DFT results

DFT-r2SCAN predicts that a neutral missing Nb atom in NbPdCu₄ (F4̄3m) (supercell size: 24 atoms) has an average outward displacement of the defect's nearest neighbors of 0.018 Å and a maximum displacement of a host atom from its unrelaxed position of 0.118 Å.
r²SCAN-L gives Ti₂Ge (P6₃/mmc) (remark: doubtful: it includes the strain energy of another functional's geometry) a formation energy per atom of -0.54 eV/atom.
DFT-PBEsol gives a (110) slab of Li₂CdSb (Fm3̄m) (slab thickness = 4.7 Å) an E_vac − E_F of 3.58 eV.
DFT-HSE06 predicts that V₂MoMn (Pmma) has a bulk modulus B_0 of 255 GPa.
DFT-HSE06 predicts that a (112̄0) slab of ScInS₂ (P6₃/mmc) (slab thickness = 7.3 Å) has a CBM depth below vacuum of 2.76 eV.
DFT-HSE06 predicts that a (110) slab of Pt₃Ag₇ (Pmm2) (slab thickness = 6.9 Å) (remark: doubtful: it includes the strain energy of another functional's geometry) has a surface energy σ of 0.97 J m-2.
HSEsol predicts that a (100) slab of AlSiP₃ (Pnma) (slab thickness = 8.8 Å) (remark: doubtful: it includes the strain energy of another functional's geometry) has a surface energy σ of 0.90 J m-2.
DFT-PBEsol predicts that Pd₃Cu₂ (I4/mmm) has a V/N of 13.3 A^3/atom.
HSE12s predicts that a neutral missing Al atom (site 4 of 4) in Sc₃HfAl₈ (Cm) (supercell size: 36 atoms) has a N(E) within ~0.4 eV of E_F of 0.467 states/eV per atom.
DFT-r2SCAN gives a neutral missing Ni atom (next to 5 Au, 3 In and 3 Ni) in PdNi₃Au₃In₃ (P3m1) (supercell size: 30 atoms) a N(E) within ~0.4 eV of E_F of 0.513 states/eV per atom.
EV93 predicts that a (112̄0) slab of Hf₂PbC MAX phase (slab thickness = 5.0 Å) has an E_vac − E_F of 3.07 eV.
DFT-r2SCAN gives the (110) surface of VPd2Au2 (I4/mmm) (3.9 Å film) a N(E) within ~0.2 eV of E_F of 0.904 states/eV per atom.
DFT-PBEsol gives a (110) slab of Ta₃Ru₄Al (P4/mmm) (slab thickness = 10.8 Å) an E_vac − E_F of 4.66 eV.
DD-r²SCANH predicts that AlMg₂SbO₆ (R3) has a calculated E_g of 6.38 eV.
PBEsol+D3(BJ) predicts that a neutral missing S atom (site 1 of 3) in ordered Cd₀.₅Zn₀.₅S₀.₅Se₀.₅ (Pmm2) (24 atoms per supercell, pure elements as reference) has an energy of formation of 3.24 eV.
DFT-HSE06 gives Cs substituting for Ba in Ba2IrGaN (P4/mmm) (1 in 12) (remark: doubtful: it includes the strain energy of another functional's geometry) a substitution energy E_sub of 1.89 eV.